DFT results

compound; system; method; remark; result
H-covered Si(001)-2×1; reaction SiH3(g) + H* → SiH4(g) (abstraction by a radical) at a surface Ge atom next to Ge, 2.36 nm² cell; RPBE//r2SCAN+rVV10; r2SCAN+rVV10 missed its lab check on barriers; "barrier height referenced to the adsorbed state 0.07 eV; transition state energy with respect to the isolated reactants 0.26 eV; Eb,rev referenced to the adsorbed products 0.94 eV; Ea,overall incl. desorption (largest energy increase from any state to a later one) 0.26 eV"
β-Si3N4(0001) with 6.0 OH and 6.0 NH per nm², carrying the product of O-H* + Ru(tmm)(CO)3 → O-Ru(CO)3(tmm·H)*; reaction Ru(CO)3(tmm·H)* + H2 → RuH(CO)3(tmm·H)* + H* (with that H on an atom that held the fragment), lateral cell area: 1.50 nm²; ωB97M-V//r2SCAN+rVV10; "not checked against measurements; the slab has a lower form"; "surface reaction barrier starting from the adsorbed state 1.00 eV; TS energy relative to separated reactants 0.91 eV; reaction energy from the separated reactants to the adsorbed products 0.06 eV"
Mo(110) whose terrace holds 3.6 F atoms per nm²; etch step *MoOF + *F → MoOF2(g) (the Mo is an adatom, and takes F from the terrace), lateral cell area of 1.12 nm²; r2SCAN+rVV10; "not checked against measurements; a higher saddle may lie on the way; a lower path may exist"; "energy barrier 0.84 eV; reverse barrier height referenced to the adsorbed products 0.04 eV"
NH2- and H-covered AlN(10-10), each outermost Al bearing one NH2 and each outermost N one H; reaction N-H* + SiH3(NiPr2) → N-SiH3* + HNiPr2 (first ligand exchange), 0.93 nm² slab cell; HSE06-D3(BJ)//r2SCAN+rVV10; "r2SCAN+rVV10 missed its lab check on barriers; a higher saddle may lie on the way"; "barrier height referenced to the adsorbed state 0.75 eV; transition state energy with respect to the isolated reactants 0.16 eV; Eb,rev referenced to the adsorbed products 0.83 eV; Ea,overall incl. desorption (largest energy increase from any state to a later one) 0.78 eV"
H-terminated Si(111); "reaction BCl3(g) + H* → BCl2* + HCl(g) (exchange with a surface group; the two bonds swap partners) at a surface Si atom, periodic cell with a 1.15 nm² cross section"; rev-vdW-DF2//r2SCAN+rVV10; not checked against measurements; "E_act (adsorbed reactants → TS) 1.46 eV; ETS relative to the separated reactants 1.18 eV; reverse activation barrier Ea,r with respect to the adsorbed products 0.80 eV; overall ΔE‡ including the desorption step (greatest rise from any state to any that follows it) 1.46 eV"
fluorinated m-HfO2(-111) with 18.3 F/nm²; ligand transfer F* + TiCl4 → Cl* + TiFCl3, which hands Cl to a top Hf atom (originally bonded to 5 F and 3 O), lateral cell area of 1.31 nm²; r2SCAN+rVV10; "this method missed its lab check on barriers; a higher saddle may lie on the way; the saddle may be that of another motion; the starting site has a lower form; the surface is metastable, as it has a lower form"; "E(TS) − E(adsorbed state) 0.40 eV; TS energy relative to separated reactants -0.30 eV; reverse barrier height referenced to the adsorbed products 0.09 eV"
α-cristobalite SiO2(101) with 4.9 single silanols per nm²; "reaction O-SiH3* + H2O + H2O → O-SiH2(OH)* + H2 + H2O (co-reactant's ligand exchange; following O-H* + SiH3(NiPr2) → O-SiH3* + HNiPr2; the grafted Si is bonded to one O of the surface), 1.63 nm² cell"; RPBE//r2SCAN+rVV10; "r2SCAN+rVV10 missed its lab check on barriers; a higher saddle may lie on the way"; "barrier height referenced to the adsorbed state 1.40 eV; transition state energy with respect to the isolated reactants 0.74 eV; Eb,rev referenced to the adsorbed products 1.86 eV"
H-covered Ge(111); "reaction AsH3(g) + H* → AsH2* + H2(g) (exchange with a surface group; the two bonds swap partners) at a surface Ge atom, 1.25 nm² cell"; HSE06-D3(BJ)//r2SCAN+rVV10 with a CCSD(T) cluster correction; not checked against measurements; "barrier height referenced to the adsorbed state 2.07 eV; transition state energy with respect to the isolated reactants 1.85 eV; Eb,rev referenced to the adsorbed products 2.50 eV; Ea,overall incl. desorption (largest energy increase from any state to a later one) 2.07 eV"
amorphous hydrogenated silicon with 10 at.% hydrogen content (simulated as H12Si108); reaction Si-H + H2O → Si-OH + H2 of one molecule with one Si-H bond, at one 1.5 Å bond picked for a low transition state, with the attacked Si bonded to H at 1.50, Si at 2.32, Si at 2.37 and Si at 2.38 Å, and the leaving H to 1 Si; r2SCAN on r2SCAN+rVV10 geometries; "barely checked against measurements; a learned potential made the glass; other bonds change too; probably about 0.2 eV too low, to judge by coupled cluster on molecules; includes the molecule's move from another atom, where it may react more easily"; transition-state energy above the molecule's lowest state beside the bond 1.97 eV
amorphous Al2O3 with 7.2 OH per nm²; reaction benzaldehyde → benzaldehyde* (bound by its C and its O), 1.11 nm² cell; r2SCAN+rVV10; "this method missed its lab check on barriers; one patch of a glass that a learned potential made; the slab has a lower form"; "surface reaction barrier starting from the adsorbed state 0.91 eV; TS energy relative to separated reactants -0.30 eV"
H-covered 4H-SiC(000-1) with bilayer steps; reaction H* + H* → H2(g) (recombinative desorption) at two neighbouring atoms of a step's edge (Si-H and Si-H), 2.62 nm² cell; HSE06-D3(BJ)//r2SCAN+rVV10; "r2SCAN+rVV10 missed its lab check on barriers; a spin crossing wasn't calculated"; "activation energy Ea 3.29 eV; Eb,rev referenced to the adsorbed products 0.04 eV; Ea,overall incl. desorption (largest energy increase from any state to a later one) 3.32 eV"
clean (100) surface of TiN; reaction Si(nBu)(OH)3 → Si(nBu)(OH)2* + OH* (Si(nBu)(OH)3 = butyltrihydroxysilane), lateral cell area: 1.16 nm²; optB88-vdW//r2SCAN+rVV10; r2SCAN+rVV10 missed its lab check on barriers; "surface reaction barrier starting from the adsorbed state 0.68 eV; TS energy relative to separated reactants -1.24 eV"
adsorbate-free MgO(100); "etch step *Mg + *OH + HCl(g) → *Mg-Cl + H2O(g) (HCl turning OH into H2O; once the site has reacted with 1 HCl), periodic slab with a lateral area of 1.41 nm²"; rev-vdW-DF2//r2SCAN+rVV10; not checked against measurements; "E_act (adsorbed reactants → TS) 1.02 eV; barrier height relative to the separated reactants 0.33 eV; effective activation energy Ea,eff (largest rise from any state to any subsequent state, desorption included) 1.26 eV"
a-SiOC (9 at.% C, H-free, Si42C10O64 supercell); reaction Si-O + HCl → Si-Cl + H-O of one molecule with one Si-O bond, for the bond with the lowest-lying transition state identified; r2SCAN on r2SCAN+rVV10 geometries; "barely checked against measurements; the glass is a bond-switching model; probably about 0.2 eV too low, to judge by coupled cluster on molecules"; transition-state energy above the molecule's lowest state beside the bond 0.65 eV
alpha-AlF3 (01-12), 5-fold coordinated site; ligand transfer F* + BCl3 → Cl* + BFCl2, which hands Cl to a top Al atom (originally bonded to 5 F), lateral cell area of 1.92 nm²; r2SCAN+rVV10; "this method missed its lab check on barriers; a lower path may exist; the saddle may be that of another motion"; "E(TS) − E(adsorbed state) 0.46 eV; TS energy relative to separated reactants -0.62 eV; reverse barrier height referenced to the adsorbed products 0.00 eV"
clean copper (111) surface; "reaction MeSH → CH3S* + H* (by C-H scission; MeSH = methanethiol), lateral cell area: 0.88 nm²"; optB88-vdW//r2SCAN+rVV10; r2SCAN+rVV10 missed its lab check on barriers; "surface reaction barrier starting from the adsorbed state 1.59 eV; TS energy relative to separated reactants 0.88 eV"
bare NiAl(110); reaction Mo(CO)6 → Mo(CO)5* + CO*, 0.92 nm² cell; r2SCAN+rVV10; this method missed its lab check on barriers; "surface reaction barrier starting from the adsorbed state 0.02 eV; TS energy relative to separated reactants -0.89 eV"
bare Ru(0001); "reaction Ru(dmbd)(CO)3 → C9H9O3Ru* + H* (by C-H scission; Ru(dmbd)(CO)3 = tricarbonyl(2,3-dimethylbutadiene)ruthenium), 1.01 nm² cell"; optB88-vdW//r2SCAN+rVV10; r2SCAN+rVV10 missed its lab check on barriers; "surface reaction barrier starting from the adsorbed state 0.35 eV; TS energy relative to separated reactants -2.87 eV"
Cu2O(100) with 5.6 bridging OH/nm² (model of native copper oxide); reaction O-H* + AlMe2(OiPr) → O-AlMe2* + iPrOH (AlMe2(OiPr) = isopropoxodimethylaluminium), lateral cell area: 1.43 nm²; rev-vdW-DF2//r2SCAN+rVV10; "r2SCAN+rVV10 missed its lab check on barriers; includes a rearrangement of the surface"; surface reaction barrier starting from the adsorbed state 0.49 eV
(10-14) surface of MgCl2; ligand transfer Cl* + Sn(acac)2 → acac* + SnCl(acac), which hands acac to a top Mg atom (originally bonded to 5 Cl), lateral cell area of 1.56 nm²; ωB97M-V//r2SCAN+rVV10; "r2SCAN+rVV10 missed its lab check on barriers; a lower path may exist"; "E(TS) − E(adsorbed state) 0.65 eV; TS energy relative to separated reactants -1.17 eV; backward barrier from an intermediate 0.40 eV; Ea,overall (largest rise from any state to a later one, incl. desorption) 1.18 eV"
amorphous Si2N2O surface model with NH2, OH and NH groups at respective areal densities of 1.7, 3.4 and 3.4 nm⁻²; reaction O-H* + Si3H8 → O-SiH2(SiH3)* + SiH4, lateral cell area: 1.18 nm²; HSE06-D3(BJ)//r2SCAN+rVV10; "r2SCAN+rVV10 missed its lab check on barriers; its edge-sharing tetrahedra may be unusually reactive; one patch of a glass that a learned potential made; the slab has a lower form"; "surface reaction barrier starting from the adsorbed state 1.58 eV; TS energy relative to separated reactants 0.85 eV"
clean (110)-oriented GaP surface; reaction Mg (adatom) + Ga (top layer) → Mg (top layer) + Ga (adatom) (an adatom's exchange into the top layer), 1.25 nm² slab cell; ωB97M-V//r2SCAN+rVV10; not checked against measurements; "activation energy Ea 1.24 eV; backward barrier from an intermediate 1.16 eV"
strained Si0.75Ge0.25(001)-(2×1):Cl, lattice-matched in plane to Si (strain −1.0%); reaction SiCl2(g) + Cl* → SiCl3* (insertion in a surface bond) at a surface Si atom, 2.36 nm² slab cell; ωB97M-V//r2SCAN+rVV10; "not checked against measurements; one random arrangement of the alloy"; "barrier height referenced to the adsorbed state 0.49 eV; transition state energy with respect to the isolated reactants 0.19 eV; activation energy for the back reaction 1.69 eV; overall energy barrier (largest rise from any state to a later one) 0.49 eV"
O-bound Ru(CO)3(TMM·H) complex from the reaction of Ru(TMM)(CO)3 (TMM = trimethylenemethane) with surface O-H on amorphous TiO2 having 4.1 OH per nm²; reaction Ru(CO)3(tmm·H)* + H2 → Ru(CO)2(tmm·H)(H2)* + CO, lateral cell area: 1.46 nm²; optB88-vdW//r2SCAN+rVV10; "not checked against measurements; a lower path may exist; one patch of a glass that a learned potential made"; "surface reaction barrier starting from the adsorbed state 1.51 eV; TS energy relative to separated reactants 1.41 eV"